| Compound | Space group | Case | Theory | Remark | Surface formation energy [J m⁻²] |
|---|---|---|---|---|---|
| (100)-oriented CuHg₂BS₄ surface | I-4 | - | r²SCAN | - | 0.30 |
| Cu2ZnSnSe4 | I-42m | (112) surface | r²SCAN | - | 0.44 |
| (100)-oriented SbSi₁₅F₆₄ surface | P-43m | - | r2SCAN+rVV10 | - | 0.11 |
| PtCd2In | P63/mmc | (10-12) surface | RPBE | - | 0.56 |
| (011)-oriented AgB₃O₅ surface | Pna2₁ | - | r²SCAN | may be polar | 0.96 |
| (01-18)-oriented SrGa₂O(BO₃)₂ surface | R-3c | - | r²SCAN | - | 0.72 |
| (130)-oriented Zr₃SbN surface | Cmcm | - | r²SCAN | - | 1.17 |
| (011)-oriented Mn₂FeGa₃ surface | Cmce | - | r²SCAN | - | 1.62 |
| MgCd3Se4 | P-43m | (310) surface | r2SCAN+rVV10 | perhaps lowered by a distortion | 0.63 |
| Sc5Rh2Al4 | Pbam | (120) surface | r²SCAN | - | 1.65 |
| laitakarite (Bi4Se3) | R-3m | (0001) surface | r2SCAN+rVV10 | - | 0.21 |
| (101)-oriented Ba₂AuScO₄ surface | P4/mmm | - | r²SCAN | - | 0.88 |